Computed values

1. strontium dioxide in Pnma, #62: HSE06+BSE electron–hole binding energy of the lowest direct excitonic state 2.725 eV
2. sodium cadmium bromide (Na2CdBr4) in Cmmm, #65, -2.25% uniaxial strain along [001], other dimensions held: HSE06+BSE electron–hole binding energy of the lowest direct excitonic state 0.774 eV, R(589 nm) 11.01 %, refractive index at 589 nm 1.993
3. ordered Sr0.5Ca0.5O in R-3m, #166, +2% biaxial strain in the (0001) plane: HSE06+BSE electron–hole binding energy of the lowest direct excitonic state 0.476 eV, photon energy of the first optically allowed exciton resonance 4.678 eV, index of refraction n at a wavelength of 589 nm accounting for electron-hole attraction 2.032
4. CAl4Cl6O in R3m, #160, at 1 GPa: HSE06+BSE electron–hole binding energy of the lowest direct excitonic state 1.380 eV, photon energy of the first optically allowed exciton resonance 2.098 eV